Calculated properties

formula & symmetry & method & remark & result \\
\hline
lutetium iron phosphide (Lu₂Fe₁₂P₇) & No. 174 & DFT (r2SCAN) & - & Fe–P nearest-neighbor distance 2.18 angstrom; Lu–P nearest-neighbor distance 2.79 angstrom \\
Hf₄SiTe₅ & No. 12 & r2SCAN+rVV10 & - & reflectance at 450 nm 35 %; reflectance at 550 nm 43 %; reflectance at 633 nm 45 %; reflectance at 650 nm 45 % \\
thallium actinium tin chloride (TlAcSnCl₆) & No. 102 & r2SCAN+rVV10 & - & mean net atomic charge of Tl from Bader analysis 0.77 e; mean net atomic charge of Ac from Bader analysis 2.27 e; mean net atomic charge of Sn from Bader analysis 1.39 e; mean net atomic charge of Cl from Bader analysis -0.74 e \\
monazite-type BiO₄P & - & DFT (r2SCAN) & - & elastic constant C11 216 GPa; elastic constant C12 72.0 GPa; elastic constant C13 64.5 GPa; elastic constant C22 183 GPa; elastic constant C23 79.6 GPa; elastic constant C33 165 GPa \\
calcium platinum phosphide (Ca₃Pt₂P₄) & No. 12 & DFT (r2SCAN) & metallic, and in good metals electrons carry most of the heat & Pugh's ratio B/G 1.80; longitudinal sound velocity 5.17 km s⁻¹; vt 2.92 km s⁻¹; mean acoustic wave velocity 3.25 km s⁻¹; TD 360 K; lower limit of lattice thermal conductivity 0.85 W m⁻¹ K⁻¹ \\
Cl₂Te₂U & No. 12 & r2SCAN+rVV10 & - & hole effective mass along a direction 5° from [101] 0.78 m_e; hole effective mass along a direction 7° from [101̄] 0.96 m_e; mh* along b 23 m_e \\
Mg5IrAg4 & P4/mmm & DFT (r2SCAN) & - & mean net atomic charge of Mg from Bader analysis 1.57 e; mean net atomic charge of Ir from Bader analysis -2.14 e; mean net atomic charge of Ag from Bader analysis -1.43 e \\
Cu₂In₂PdPtZr₂ & No. 115 & DFT (r2SCAN) & - & Cu–In nearest-neighbor distance 2.80 angstrom; Pd–In nearest-neighbor distance 2.80 angstrom; Zr–Cu nearest-neighbor distance 2.80 angstrom; Zr–Pt nearest-neighbor distance 2.80 angstrom \\
YZnIn & Imm2 & DFT (r2SCAN) & - & CIELAB lightness L* 75; CIELAB a* 1; CIE b* 3; CIELAB chroma 4 \\
neodymium antimonide (Nd₄Sb₃) & No. 220 & r2SCAN+rVV10 & - & DOS at the Fermi level 0.99 per eV per atom \\
copper hafnium sulfide (Cu₂HfS₃) & No. 11 & r2SCAN+rVV10 & - & enthalpy of formation -0.9 eV atom⁻¹ \\
nickel gold indium oxide (NiAu₂InO₆) & No. 15 & r2SCAN+U & - & Ni–O nearest-neighbor distance 1.88 angstrom; Au–O nearest-neighbor distance 1.97 angstrom; In–O nearest-neighbor distance 2.16 angstrom \\
barium gold germanide (BaAu₆Ge₃) & No. 146 & DFT (r2SCAN) & - & volume 22 Å³ per atom \\
scandium tin oxide (Sc₆Sn₂O) & No. 225 & DFT (r2SCAN) & - & Sc–O nearest-neighbor distance 2.25 angstrom; Sc–Sn nearest-neighbor distance 3.17 angstrom \\
K2Cu2Br7 & C2/m & r2SCAN+rVV10 & - & enthalpy of formation -0.9 eV atom⁻¹ \\
RhInGa2 & Cmcm & DFT (r2SCAN) & - & principal component of the electric field gradient at the rhodium site -5.20 ×10²¹ V/m²; EFG asymmetry parameter η at the Rh site 0.97; principal component of the electric field gradient at the indium site -21.0 ×10²¹ V/m²; EFG asymmetry parameter η at the In site 0.65; In quadrupolar coupling constant CQ (absolute value) 391 MHz; highest-frequency In NQR line 63.0 MHz \\